DFT results

Crystal; Symmetry; Case; Functional; Calculated band gap [eV]
Na₂TlCl₃; Immm; -; AK13; 5.07
YTeBr; Pmmn; (001) in-plane biaxial strain of +1%; DD-RSH-CAM; 2.62